Calculated properties

## InGaZnO4 in the amorphous phase, In atom (bonded to 6 O; 3.37 Å from the defect) at interstitial H (charge -1; as H on metal; nearest metals Ga at 1.6 Å, In at 2.1 Å, In at 2.7 Å, Zn at 3.3 Å and In at 3.4 Å)
r²SCAN results
remark: such values missed their lab check, which had only other elements; a learned potential made the glass; usually not the lowest form at this charge
QCC C_Q for In-115: 123 MHz
EFG asymmetry parameter η: 0.76

## D022 Al3Nb(112) / 7.3 O atoms per nm² / D022 Al3Nb(112) junction, listed from the bottom up, close-packed rows parallel, the two leads aligned
LDA + Landauer transport results
remark: the same calculation in r2SCAN missed its lab check on sharp joins of pure metals; an idealized interface; sensitive to the cell, as the crystal has few channels; its magnetic state is unsure
RA: 11.1 fΩ m²
mean electron reflection probability: 54.7 %
G/A (Landauer): 0.04909 ×10¹⁵ S/m²